Computed values

We ran r²SCAN+rVV10 on ordered YSb0.75P0.25 (space group Cmmm) and found that its incompressibility is 71 GPa.
We ran r²SCAN+rVV10 on BaMnSb2 (space group I4/mmm) and found that its incompressibility is 42 GPa.
When Ti4CoAg (space group P4/mmm) is calculated with r2SCAN, the incompressibility is 130 GPa.
We ran r2SCAN on BiCuNiS3 (space group P2_12_12_1) and found that its incompressibility is 61 GPa.
When potassium electro-sodalite (K4Al3Si3O12) is calculated with r2SCAN, the incompressibility is 54 GPa.
When CrPd2Pt8 (space group C2/m) is calculated with r2SCAN, the incompressibility is 240 GPa.
When Rb2K2RuO4 (space group C2/m) is calculated with r2SCAN, the incompressibility is 35 GPa.
We ran r2SCAN on TaMoPd4 (space group Pmmm) and found that its incompressibility is 233 GPa.